DFT results

Compound	Space group	Case	Method	Result
tetragonal Al2PSb	P-4m2	under uniaxial strain of -0.75% in the [001] direction	GGA-PBEsol	lattice constant a 4.111 Å; lattice constant c 5.771 Å; density 3.519 g/cm³; mean distance to the nearest neighbour 2.468 Å; shortest distance from P to its first shell of neighbours 2.421 Å; longest distance from P to its first shell of neighbours 2.421 Å
tetragonal As2BGa	P-4m2	-	r²SCAN	lattice constant a 3.661 Å; lattice constant c 5.362 Å; density 5.322 g/cm³; mean distance to the nearest neighbour 2.217 Å; shortest distance from Ga to its first shell of neighbours 2.388 Å; longest distance from Ga to its first shell of neighbours 2.388 Å